According to HSE06 hybrid DFT, ordered Hf0.25Ti1.75N (space group Imm2, #44) has an electronic density of states near the Fermi level (within about 0.4 eV) of 0.348 states/eV per atom.

At the r2SCAN meta-GGA level, a Zr atom occupying a Ti lattice site (Zr(Ti)) (site 2 of 3) in Ti3VO6 (space group Pm, #6) (1 in 9) (remark: doubtful) shows an electronic density of states near the Fermi level (within about 0.4 eV) of 0.272 states/eV per atom, a spin polarization around the Fermi energy of -30.10 %, a total magnetic moment per cell of 4.996 μB and a largest local spin magnetic moment μ_spin of 2.054 μB.

At the r2SCAN meta-GGA level, a neutral Sc antisite on the Bi site (Sc(Bi)) in Ba4ScBi3O12 (space group Im-3m, #229) (40-atom cell) shows an electronic density of states near the Fermi level (within about 0.4 eV) of 0.067 states/eV per atom.

According to GGA-PBEsol, SrCa2Zn2 (space group P4/mbm, #127) has an electronic density of states near the Fermi level (within about 0.4 eV) of 0.801 states/eV per atom.

At the HSE12 level, a Cd atom occupying an In lattice site (Cd(In)) (next to 11 Au and 1 In) in Au8In3 (space group C2/m, #12) (1 in 9) shows an electronic density of states near the Fermi level (within about 0.4 eV) of 0.223 states/eV per atom.

According to GAM, RuNi2Cu (space group Cm, #8) has an electronic density of states near the Fermi level (within about 0.4 eV) of 1.298 states/eV per atom, a spin polarization around the Fermi energy of -32.59 % and a largest local spin magnetic moment μ_spin of 0.717 μB.

According to rev-vdW-DF2, Ti2NbAl3 (space group Cmmm) has an electronic density of states near the Fermi level (within about 0.4 eV) of 0.710 states/eV per atom.

At the mBEEF level, a neutral C-on-Si antisite (site 11 of 11) in Ge4Si11C (space group Cm) (32-atom cell) shows an electronic density of states near the Fermi level (within about 0.4 eV) of 0.035 states/eV per atom.

At the r²SCAN+D3(BJ) level, B20 PtAl (space group P213) shows an electronic density of states near the Fermi level (within about 0.4 eV) of 0.182 states/eV per atom.

At the DFT-LDA level, Ti3Zn2N (space group P4132, #213) shows an electronic density of states near the Fermi level (within about 0.4 eV) of 0.910 states/eV per atom.

At the r2SCAN meta-GGA level, AgCu4F8 (space group C2/m, #12) (remark: doubtful: the average over energy may be far from the value at the Fermi level itself, and can even change the other way) shows an electronic density of states near the Fermi level (within about 0.4 eV) of 0.368 states/eV per atom and a spin polarization around the Fermi energy of -100 %.

According to r2SCAN meta-GGA, a Mg atom occupying a Ca lattice site (Mg(Ca)) (17-fold site) in CaSi3 (space group I4/mmm, #139) (1 in 16) has an electronic density of states near the Fermi level (within about 0.4 eV) of 0.323 states/eV per atom.

According to HSE06 hybrid DFT, MgPt5Ga (space group P4/mmm, #123) has an electronic density of states near the Fermi level (within about 0.4 eV) of 0.557 states/eV per atom.

At the HSE06 hybrid DFT level, TiPtSi (space group P63mc) shows an electronic density of states near the Fermi level (within about 0.4 eV) of 0.252 states/eV per atom.

According to optB88-vdW, a Nb atom occupying a Hf lattice site (Nb(Hf)) in dihafnium silicide (space group I4/mcm, #140) (1 in 16) has an electronic density of states near the Fermi level (within about 0.4 eV) of 0.447 states/eV per atom.

At the HSE06 hybrid DFT level, a neutral W-on-Ta antisite (6-fold site) in TaWS3Te (space group P1) (24-atom cell) shows an electronic density of states near the Fermi level (within about 0.4 eV) of 0.285 states/eV per atom.

At the r2SCAN meta-GGA level, ScHfBi (space group P4/nmm, #129) shows an electronic density of states near the Fermi level (within about 0.4 eV) of 0.756 states/eV per atom.

At the DFT-LDA level, a Pd atom occupying a Ni lattice site (Pd(Ni)) in YNi4Zn8 (space group C2/m, #12) (1 in 8) shows an electronic density of states near the Fermi level (within about 0.4 eV) of 0.511 states/eV per atom.

At the r²SCAN+rVV10 level, ScTi2VO6 (space group R3) shows an electronic density of states near the Fermi level (within about 0.4 eV) of 0.332 states/eV per atom, a spin polarization around the Fermi energy of -63.45 % and a largest local spin magnetic moment μ_spin of 2.060 μB.

At the r2SCAN meta-GGA level, the neutral W vacancy (V(W)) in W2Al5 (space group P4/mbm, #127) (42-atom cell) shows an electronic density of states near the Fermi level (within about 0.4 eV) of 0.400 states/eV per atom.

At the MVS level, Co5B2P (space group Fmmm, #69) shows an electronic density of states near the Fermi level (within about 0.4 eV) of 0.838 states/eV per atom, a spin polarization around the Fermi energy of -61.18 % and a largest local spin magnetic moment μ_spin of 1.315 μB.

At the SOGGA level, a Ge atom occupying an Al lattice site (Ge(Al)) in RuCuAl2 (space group Fm-3m, #225) (1 in 16) shows an electronic density of states near the Fermi level (within about 0.4 eV) of 0.421 states/eV per atom.

At the TM level, a Ca atom occupying a vanadium lattice site (Ca(V)) in B2 VRu (6.25% Ca) shows an electronic density of states near the Fermi level (within about 0.4 eV) of 1.344 states/eV per atom.

At the TM level, NbVRu2 (space group P4/mmm, #123) shows an electronic density of states near the Fermi level (within about 0.4 eV) of 0.864 states/eV per atom.